h-BN (space group P63/mmc), C on N's site by r2SCAN+rVV10, against HSE06's band edges → deepest-level depth for C 2.54 eV, acceptor transition level relative to the valence band maximum 2.54 eV